Compound; Symmetry; Theory; Remark; top zone-centre optical mode [1/cm]
tetragonal LaNiZnGa2; No. 119; r2SCAN; without LO-TO splitting; 227
trigonal WTiSe3Te; No. 156; rVV10; without LO-TO splitting; 305